Task: estimate the r²SCAN result for the point defect Mg_Ge in alpha-quartz GeO2 (ground-state configuration in each charge state) (remark: a doubtful state; not checked against measurements).
Answer: acceptor level (0/1-) above E_v 1.18 eV, pressure derivative of the (0/-1) level position above the valence-band maximum 71 meV/GPa and pressure coefficient of the (0/-1) transition level relative to the conduction band, as depth below the CBM -30 meV/GPa

Task: estimate the PBEsol at r2SCAN's lattice result for the Y_Ti–H_i center in anatase (TiO2) (charge 0, C1 but nearly Cs symmetry, local vibrational mode: the 2nd highest of 2, a bend or wag of H across its bond to O).
Answer: harmonic vibrational frequency 877 cm-1

Task: estimate the r2SCAN+rVV10 result for tetragonal (P42/nmc) HfO2 with Ba on 3.12% of the cation sites and Mo on 3.12% of the cation sites (stress-free, one quasi-random Hf30BaMoO64 cell) (remark: this method missed its lab check; the tetragonal cell is distorted, and is tetragonal only on average; linear only in small fields; functionals disagree widely).
Answer: orientationally averaged static dielectric constant, clamped cell 47.2, lowest principal low-frequency permittivity at constant strain, electronic plus ionic 19.8, median principal value of the static relative permittivity tensor, constant strain 49.5 and largest principal static dielectric constant at fixed strain 72.2

Q: What does binary-encounter-Bethe (BEB) theory on G0W0 levels//ωB97X-D3(BJ) give for gaseous SnHF (name: fluorohydridotin) (remark: not checked against measurements)?
A: The Maxwellian-averaged ionization rate coefficient at an electron temperature of 2 eV is 2.3e-16 m³/s, the Maxwellian-averaged ionization rate coefficient at an electron temperature of 3 eV is 1.6e-15 m³/s, the Maxwellian-averaged ionization rate coefficient at an electron temperature of 5 eV is 9.4e-15 m³/s and the Maxwellian-averaged ionization rate coefficient at an electron temperature of 10 eV is 4.4e-14 m³/s.

Q: What does r²SCAN give for an O atom (bonded to 3 In; to 3 In and 1 Ga without the defect; 1.70 Å from the defect) at an O vacancy (charge +2; the missing O was bonded to 4 In; nearest metals In at 2.1 Å, In at 2.2 Å, In at 2.4 Å, In at 2.6 Å and In at 3.5 Å) in amorphous In-Ga-O with In:Ga = 3:1 (remark: such values missed their lab check; a learned potential made the glass; the structure isn't a minimum in HSE06)?
A: The electric quadrupole coupling constant C_Q of the O-17 nucleus is 4.96 MHz and the EFG asymmetry parameter η is 0.41.

Q: What does PBEsol on HSE06 geometries give for the In_Hf–N_O center in monoclinic HfO2 (space group P21/c) (charge +1, spin 1/2, on the O site with 3 Hf at a mean 2.08 Å, about C1 symmetry, nucleus: O with 3 Hf at 2.07 to 2.16 Å, 2.59 Å from the atom with the most spin)?
A: The isotropic ¹⁷O HFCC is -5.18 MHz, the ¹⁷O dipolar hyperfine coupling T (A∥ = a_iso + 2T) is -7.07 MHz, the ¹⁷O quadrupole coupling constant is 0.61 MHz and the integrated spin magnetization in the atom's Voronoi volume is 0.047 electrons.

Q: What does HSE06 give for S migration by the vacancy mechanism in alpha-Al2O3 (space group R-3c) (path: the lowest for long-range travel within one plane, on O's site, paired with a vacancy of O, charge 0) (remark: a rival form or path lies close; not checked against measurements)?
A: The migration volume ΔV_m = ∂E_m/∂P is 4.7 Å³, the rate of change of the diffusion barrier with equibiaxial tensile strain in the (001) plane is -164 meV/%, the (∂E_m/∂ε)_min over orientations, uniaxial stress along [100], tension positive is -85 meV/% and the (∂E_m/∂ε)_max over orientations, uniaxial stress along [100], tension positive is -42 meV/%.

Q: What does r2SCAN on HSE06 geometries give for Ti on Hf's site in HfSiO4 (space group I41/amd) (charge +1, spin 1/2, about C1 symmetry, nucleus: O with 1 Si at 1.67 Å and 1 Hf at 2.13 Å, with the most spin) (remark: in a test radical the isotropic part was over 25% off the all-electron value)?
A: The isotropic ¹⁷O HFCC is -77.5 MHz and the ¹⁷O dipolar hyperfine coupling T (A∥ = a_iso + 2T) is -89.0 MHz.

Task: estimate the PBEsol result for the band of the O-H stretch of hydrogen-bonded OH bonded to Si (the higher in wavenumber of 2 such; one mode per cell) at the reacting site after the step Ge-O-H* + HfCl4 → Ge-O-HfCl3* + HCl (earlier: GeCl4 binds at O-H and loses Cl as HCl, then H2O replaces the grafted group's Cl with OH, releasing HCl (three times)) on (101) surface of α-cristobalite SiO2 with 4.9 Q³ silanols/nm² (simulation cell of 1.6 nm²) (remark: such values missed their lab check in r2SCAN+rVV10; the product may have lower forms).
Answer: harmonic frequency 3298 cm-1

Task: estimate the harmonic transition-state theory on RPBE//rev-vdW-DF2 result for the reaction SiH3Cl* → SiH3* + Cl* on Ni-terminated δ-Ni2Si(100) (axes b < a < c) precovered with 2.9 CH2CHCH2 per nm² (1.05 nm² cell) (remark: the layer rearranges into a higher form than its reference, and a lower one may exist; the barrier may be too high, as the path starts above the reactants' lowest state; the barrier may be too low, as DFT didn't follow the whole path).
Answer: log₁₀ of the forward rate constant k_f (s⁻¹) at 200 °C -0.3, log₁₀ of the forward rate constant k_f (s⁻¹) at 300 °C 1.9, log₁₀ of the forward rate constant k_f (s⁻¹) at 400 °C 3.5 and log10 of the reverse rate constant in s⁻¹ at 300 °C, per site at unit coverages 1.7

Q: What does r2SCAN+rVV10 on r2SCAN geometries give for one impact of a neutral 25 eV Cl atom on uncovered TiN(100) substrate (0 K slab, normal-incidence trajectory whose line lies 1.08 Å from N at the top and 1.12 Å from Ti 0.2 Å under the top, taken at the projectile's force maximum) (remark: not checked against measurements; one trajectory, not a mean)?
A: The potential energy referenced to the undisturbed surface and a distant projectile is 10.94 eV.

Task: estimate the optB88-vdW//rev-vdW-DF2 result for the reaction AlH3(N(CH3)3)* → AlH3* + N(CH3)3* on Al-terminated θ-CuAl2(001) precovered with 21.9 Cu per nm² (A = 1.46 nm²) (remark: the same calculation in rev-vdW-DF2 missed its lab check on clean surfaces' barriers; the layer has a lower arrangement that the search missed; the surface itself rearranges; counts from the reactant's rearranged layer; the layer is metastable).
Answer: transition-state energy relative to the gas-phase reactant -1.71 eV and change in apparent activation energy relative to the clean surface, both measured from the gas phase -0.79 eV

Q: What does HISS give for the Te_Si–Te_Si center in diamond cubic Si (space group Fd-3m) (net magnetization 0 μB (q = +2), 1 μB (q = +1)) (remark: it has rearranged away from the named sites)?
A: The ΔQ in the one-dimensional configuration coordinate diagram (+2/+1) is 1.06 amu^½ Å and the max. atomic displacement, +2/+1 is 0.08 angstrom.

Q: What does HSE06 on r2SCAN geometries give for an O atom (bonded to 1 In, 1 Ga and 1 Zn; 3.40 Å from the defect) at an O vacancy (charge 0; the missing O was bonded to 1 In and 2 Ga; nearest metals Ga at 1.4 Å, Ga at 1.5 Å, In at 3.3 Å, In at 3.4 Å and Ga at 3.5 Å) in amorphous In-Ga-Zn oxide (In:Ga:Zn = 1:2:1) (remark: such values missed their lab check; a learned potential made the glass; includes a lasting rearrangement of the glass)?
A: The electric quadrupole coupling constant C_Q of the O-17 nucleus is 3.77 MHz.

Q: What does r²SCAN give for the point defect S_O in bixbyite In2O3 (space group Ia-3) (charge +2, C1 symmetry, local vibrational mode: the only one, mainly a stretch of O-S)?
A: The modal KE fraction (O neighbour, 1.68 Å from defect S) is 0.67, the fraction of the mode's kinetic energy localized on the defect's S atom is 0.29 and the displacement angle θ relative to ⟨110⟩ (defect S) is 2 °.

Q: What does ωB97M-V//ωB97X-D3(BJ) give for the gas-phase dissociative electron attachment e⁻ + Ni(vtms)(CO)3 → Ni(CO)3⁻ + SiMe3(vinyl) (vtms: vinyltrimethylsilane) (remark: not checked against measurements)?
A: The minimum energy thermochemically required for the reaction at 0 K is -0.14 eV.